According to r²SCAN-D4//ωB97X-D3(BJ), the gas-phase dissociative electron attachment e⁻ + MnOCl → MnCl⁻ + O (remark: not checked against measurements) has a reaction threshold energy from thermochemistry at 0 K of 3.15 eV.
According to RPBE//r²SCAN+rVV10, Si0.5Ge0.5(100)-2×1 with one H per dimer atom, post-adsorption of 2.4 HCl/nm² (1.23 nm^2 surface supercell) (remark: a rebuilt layer, which a real surface needn't reach; one random arrangement of the alloy; r2SCAN+rVV10 missed its lab check on level shifts) has a vacuum level shift relative to the unmodified surface, referenced to the electrostatic potential deep in the slab of 0.31 eV.
According to rev-vdW-DF2//r²SCAN+rVV10, the reaction O-Zr(C5H5)(NMe2)2* + H → O-Zr(C5H5)(NMe2)(NMeCH2)* + H2 (hydrogen abstraction by a radical; following O-H* + ZrCp(NMe2)3 → O-Zr(C5H5)(NMe2)2* + HNMe2; the grafted Zr is bonded to one O of the surface) on (101) face of α-cristobalite (SiO2) bearing 4.9 single silanols (≡Si–OH) per square nanometre (slab area 1.63 nm² per cell) (remark: not checked against measurements; no other adsorption site was searched) has an adsorption energy E_ads of the reactant (negative = exothermic) of -0.11 eV.
According to DFT-HSE06, the Se–vacancy complex (SeSi–VSi) in silicon-I (charge 0, spin 1, about C3v symmetry, nucleus: Si with 3 Si at 2.35 to 2.37 Å, with the most spin, mean of 3 alike) (remark: the ground state is unsure) has a net spin within the atom's Voronoi cell of 0.381 electrons, a net s-electron spin within the atom's projector augmented-wave sphere of 0.053 electrons, an atomic p spin population ρp (PAW sphere) of 0.116 electrons and a d-projected spin magnetization within the atom's PAW sphere of 0.001 electrons.
According to LAK on r²SCAN geometries, a Zn atom (bonded to 4 O; 2.77 Å from the defect) at interstitial H (charge -1; as H on metal; nearest metals In at 1.8 Å, Ga at 2.7 Å, Zn at 2.8 Å, Ga at 3.1 Å and In at 3.3 Å) in amorphous InGaZnO4 of low density (4.75 g/cm³) (remark: such values missed their lab check; a learned potential made the glass; usually not the lowest form at this charge) has a nuclear quadrupole coupling constant C_Q of ⁶⁷Zn of 36.5 MHz.
At the HSE06 on r²SCAN+rVV10 geometries level, wurtzite AlN with B on 16.7% of the cation sites ((0001) film at -1% biaxial strain, one quasi-random Al40B8N48 cell, lowest unconstrained path found for polarization reversal in 48 formula units) shows a theoretical band gap (at the transition state) of 5.52 eV.
At the PBEsol on r²SCAN+rVV10 geometries level, a free-standing (100) film of 16 cation layers cut from tetragonal (P42/nmc) HfO2 (indexed on a 3.6 × 3.6 × 5.2 Å cell, bare) (remark: not checked against measurements) shows a surface energy γ (mean of both faces) of 1.32 J m⁻², an energy above the bulk monoclinic (P21/c) polymorph of 324.4 meV per cation, a relative energy of the parent bulk polymorph, referenced to bulk monoclinic P21/c of 134.8 meV per cation and a size of the vacuum-level shift from one face to the other of 0.00 eV.
At the r²SCAN+rVV10//PBE0-D3(BJ) level, the gas-phase reaction Sc(acac)3 → Sc(CH3C(O)CHC(CH2)O)(acac) + Hacac (Hacac: acetylacetone (enol), acac: acetylacetonate) (remark: not checked against measurements) shows a ΔH_rxn at 298 K of 284.8 kJ/mol.
At the DD-PBE0 on r²SCAN geometries level, an interstitial metal atom, Sn, in a-SiN:H with hydrogen concentration of 20 at.% (+1 charge state, Fermi level at the middle of the gap, averaged over supercells using the most stable site in each) (remark: not checked against measurements; the glass is a bond-switching model; the guest binds to a flaw of the glass in some cells) shows an E_sol (ref. free Sn atom) of -0.69 eV.
At the rev-vdW-DF2 level, Al(Me-amd)Cl adsorbed on Al-terminated θ-CuAl2(001) (Me-amd: N,N'-dimethylacetamidinate) shows a r(C–C) within the adsorbate of 1.52 Å and an intra-adsorbate Al–Cl bond length of 2.15 Å.
According to LAK on r²SCAN geometries, an O atom (bonded to 3 Ga; 2.98 Å from the defect) at an O vacancy holding one H (charge +1; as H on metal; the missing O was bonded to 3 Ga; nearest metals Ga at 1.8 Å, Ga at 2.2 Å, Ga at 2.4 Å, Ga at 3.3 Å and Ga at 3.5 Å) in amorphous Ga-Zn oxide (Ga:Zn = 5:1) (remark: such values missed their lab check; a learned potential made the glass) has a C_Q(¹⁷O) of 5.59 MHz.
According to ωB97M-V/C-PCM//B3LYP-D4, the aqueous cleavage of the Sn-O bond of Sn(OH)3-OZn(OH)(H2O)2 (a cluster model of an oxide of In, Ga, Zn or Sn, such as IGZO or ITO) by H2O2 (keeping its O-O bond) (microsolvated by 3 extra waters, 1 mol/L etchant, metal binds the entering ligand first) (remark: this method missed its lab check; includes the metal's uptake of water; the metal may hold too few waters; forms with a further bridge, which can be much lower, were left out) has a ΔGPC relative to isolated reactants (T = 25 °C) of -57.8 kJ/mol.
At the r²SCAN+rVV10 level, atomic O adsorbed on TiN(111), with a full layer of NH in the places of the next N (adsorbate surface density 1.08 × 10¹⁸ m⁻²) (remark: an idealized termination; a bond of the surface opens) shows a min. d(O–Ti), adsorbate O to surface Ti of 1.64 Å.
According to DFT-PBEsol, wurtzite AlN with 16.7% Mg and 16.7% Ti on the cation sublattice ((0001)-oriented film at 0% biaxial strain, single Al32Mg8Ti8N48 special quasirandom structure) (remark: not checked against measurements) has a piezoelectrically stiffened longitudinal sound velocity along the c axis of 9.04 km s⁻¹.
At the RPBE//rev-vdW-DF2 level, RuH2(PF3)2 adsorbed on aluminum-terminated RuAl(100) after deposition of 7.4 at./nm² of aluminum (cell cross-section 1.07 nm^2) (remark: the same calculation in rev-vdW-DF2 missed its lab check on clean surfaces; an adsorbed state may be short-lived) shows a change in adsorption energy relative to the clean surface (positive = weaker binding) of 0.58 eV.
According to ωB97M-V/C-PCM//B3LYP-D4, the aqueous cleavage of the Si-O bond of Si(CH3)(OH)2-OSiH3 (a cluster model of a low-k organosilicate) by water (helped by H2SO4) (3 further explicit waters, etchant at 1 mol/L, its parts already together, associative path) (remark: this method missed its lab check) has a relative Gibbs energy of the pre-reactive complex (25 °C, separated reactants as zero) of 18.2 kJ/mol, a free energy of the Si–O bond-forming transition state TS1 relative to the isolated reactants at 25 °C of 72.3 kJ/mol, a Gibbs free energy of the first intermediate (adduct) relative to the separated reactants at 25 °C of 66.0 kJ/mol, a ΔG(separated reactants → TS2) at 25 °C (H transfer) of 67.8 kJ/mol, a ΔG(IM2) relative to isolated reactants (adduct, T = 25 °C) of 64.0 kJ/mol and a Gibbs free energy of TS3 (Si-O bond cleavage and H transfer) relative to the separated reactants at 25 °C of 73.2 kJ/mol.